compound; space group; case; observed; method; remark; result
PuNF; #129; -; -; DFT (r2SCAN); -; saturation magnetic polarisation J_s 1.10 T
RuPd7; #225; -; -; r²SCAN + SOC; -; "magnetocrystalline anisotropy energy per unit volume 1.21 MJ/m³; E_MCA 0.90 meV per magnetic atom"
Sc4FeGa3; #123; -; -; DFT (r2SCAN); -; ratio of bulk modulus to shear modulus 2.04
Ba3Sr3Sb2N2; P63/mmc; Mn on Sr's site; -; r²SCAN+rVV10 with HSE06 band edges; further charges may be stable; "no-phonon line energy for electron trapping by the defect in charge state +1 1.13 eV; relaxation energy for electron capture in charge state +1 0.60 eV; ⟨ħω⟩ (e⁻ capture, initial q = +1) 34 meV; classical barrier for nonradiative electron capture in the +1 charge state 0.12 eV; vertical emission energy for radiative electron capture by the +1 state 0.54 eV; 300 K emission peak width (FWHM) for capture of a CBM electron by the +1 charge state 0.44 eV"
Y3Ir2AuIn3; P-62m; -; -; DFT (r2SCAN); -; "Au-site V_zz 12.4 ×10²¹ V/m²; EFG asymmetry parameter η at the Au site 0.00; absolute value of the nuclear quadrupole coupling constant of gold 164 MHz; highest pure quadrupole resonance frequency of gold 81.8 MHz"
Na2AuAs; Cmcm; -; -; r²SCAN shifted to the HSE06 gap; -; direct optical absorption coefficient α at λ = 589 nm 19 per μm
VCrIr6; P-6m2; -; -; DFT (r2SCAN); -; "Néel transition temperature 201 K; T_ord (mean field) 289 K; bandwidth of spin-wave excitations 233 meV; maximum magnon propagation speed 25 km/s"
BaAl2(P2O7)2; #2; substitutional Ti impurity at the Al site (TiAl), in the growth that favours it most; -; r²SCAN with HSE06 band edges; -; defect formation energy ΔH_D,q (q = 0, E_F = E_V) 0.74 eV
hcp Dy; P63/mmc; -; saturation moment per atom = 10.2 μB (extrapolated to 0 K); r²SCAN+D4; 4f moments left out; total magnetic moment per atom 0.59 Bohr magnetons per atom
scrutinyite (PbO2); -; electrons as charge carriers; -; HSE06 + SOC; -; "maximum power factor per unit relaxation time (PF/τ) at room temperature 1.3 ×10¹⁰ W/(m K² s); maximum power factor per unit relaxation time (PF/τ) at 600 K 3.5 ×10¹⁰ W/(m K² s); maximum power factor per unit relaxation time (PF/τ) at 900 K 6.0 ×10¹⁰ W/(m K² s)"
wurtz-kesterite Li2ZnSnS4; -; -; -; DFT (r2SCAN); -; "root mean square displacement (RMSD) of Li along the crystallographic a axis at 298 K 0.146 angstrom; rms vibrational amplitude of Li in the b direction at 298 K 0.143 angstrom; rms displacement of Li along c at 298 K 0.142 angstrom; root mean square displacement (RMSD) of Zn along the crystallographic a axis at 298 K 0.116 angstrom; rms vibrational amplitude of Zn in the b direction at 298 K 0.114 angstrom; rms displacement of Zn along c at 298 K 0.119 angstrom"
Cr(O2)F2; C2/m; -; -; r²SCAN+rVV10; -; "electron effective mass along the c axis 0.65 m_e; m_e* along b 3.0 m_e"
Bi2TeS2; #160; vacancy on the Te sublattice (VTe); -; hybrid DFT (HSE06); further charges may be stable; "(0/2+) charge transition level above the VBM 0.87 eV; (0/2+) charge transition level below the CBM 0.28 eV"
Ba2Mg6RhZn; #166; -; -; DFT (r2SCAN); -; "plasma frequency 2.65 eV; Fermi-surface rms average of v_F 3.71 ×10⁵ m/s; λ × ρ_0 27.7 ×10⁻¹⁶ Ω m²; ħω_p,min 2.51 eV; ω_p,max 2.90 eV; best-axis ρλ 23.9 ×10⁻¹⁶ Ω m²"
Zn(OH)2; P212121; -; -; DFT (r2SCAN); -; "root mean square displacement (RMSD) of Zn along the crystallographic a axis at 298 K 0.112 angstrom; rms vibrational amplitude of Zn in the b direction at 298 K 0.110 angstrom; rms displacement of Zn along c at 298 K 0.114 angstrom; root mean square displacement (RMSD) of O along the crystallographic a axis at 298 K 0.114 angstrom; rms vibrational amplitude of O in the b direction at 298 K 0.113 angstrom; rms displacement of O along c at 298 K 0.123 angstrom"
Gd3Mg2Au3Al; #38; -; -; DFT (r2SCAN); -; EFG asymmetry parameter η at the Al site 0.06
P4/mbm Nb3Si2(110) on Pm-3m Ca3BiN(110); -; -; -; r²SCAN+rVV10 with HSE06 band edges; this method failed a lab check: a barrier's change between two metals on one substrate; Schottky barrier height for holes 0.02 eV
YCu3Pt4O12; #204; -; -; DFT (r2SCAN); -; "spin-wave stiffness coefficient 620 meV Å²; micromagnetic exchange stiffness 2.5 pJ/m"
V6CrFe; #12; -; -; r²SCAN + SOC; -; "orbital magnetic moment of chromium with spins along [0.83 0 1] -0.012 μB; orbital magnetic moment of iron with spins along [0.83 0 1] 0.037 μB; orbital magnetic moment of iron with spins along the b axis 0.038 μB"
gamma-In2Se3; #169; -; -; HSE06 + SOC; -; carrier concentration n = p in the undoped material at 900 K 3.7e+14 cm^-3
Cu2AuAsS4; #121; Au-197 Mossbauer data; -; DFT (r2SCAN); -; "quadrupole splitting (QS) at the Au site 1.32 mm/s; Au-site V_zz 12.5 ×10²¹ V/m²; EFG asymmetry parameter η at the Au site 0.00"
U2H2IBr3; #156; -; -; r²SCAN+rVV10; -; "mean U Bader volume 20.7 Å3; mean H Bader volume 7.6 Å3; mean I Bader volume 40.7 Å3; mean Br Bader volume 34.4 Å3"
Ba3P4; #43; -; -; r²SCAN + SOC; The undoped crystal's own electrons and holes change the coefficient by 10 μV/K or more up to 10¹⁸ per cm³ at 600 K and up to 10¹⁹ at 900 K, and the second set's often at heavier doping and lower temperature too. Those values, of which some even have their sign reversed, hang on the gap, and on giving electrons and holes the same relaxation time. r2SCAN usually makes a gap too narrow. HSE06 gives these bands a gap of 1.09 eV; intrinsic thermopower at room temperature -108 μV/K
MgAu2Zn5; Immm; 197Au Mössbauer spectrum; -; DFT (r2SCAN); -; "quadrupole splitting (QS) at the Au site 1.09 mm/s; Au-site V_zz 10.0 ×10²¹ V/m²; EFG asymmetry parameter η at the Au site 0.37"
Ag3IrCl2F6; #12; -; -; DFT (r2SCAN); -; "Ir-site V_zz 26.3 ×10²¹ V/m²; EFG asymmetry parameter η at the Ir site 0.71; absolute value of the nuclear quadrupole coupling constant of iridium 519 MHz; highest pure quadrupole resonance frequency of iridium 281 MHz"
tetragonal Sn(101)/orthorhombic W2C(010) interface; -; -; -; r²SCAN+rVV10; -; "work of separation per unit area 2.76 J/m2; shortest interatomic distance across the interface 2.39 angstrom; ΔΦ (Sn relative to W2C) -0.40 eV"
CoPa4O10; #87; -; -; hybrid DFT (HSE06); -; calculated band gap 0.16 eV
tetragonal ZrO2(100)/trigonal SiO2(10-10) heterojunction; -; -; -; r²SCAN+rVV10 with HSE06 band edges; -; "E_v(ZrO2) - E_v(SiO2) 0.62 eV; E_c(ZrO2) - E_c(SiO2) -1.55 eV"
I41md TaAs(001) on Pnma GeS(100); -; -; -; r²SCAN+rVV10; -; interface dipole Δ 0.40 eV
CdGa4As4Se; #160; -; -; DFT (r2SCAN); -; "rms displacement of Se along c at 298 K 0.095 angstrom; rms thermal displacement of Se atoms normal to the c axis at 298 K 0.122 angstrom"
RbAg2F4; #15; -; -; r²SCAN shifted to the HSE06 gap; -; direct optical absorption coefficient α at λ = 589 nm 34 per μm
HfNiRhIr; #47; -; -; DFT (r2SCAN); -; "absolute value of the nuclear quadrupole coupling constant of iridium 201 MHz; highest pure quadrupole resonance frequency of iridium 115 MHz"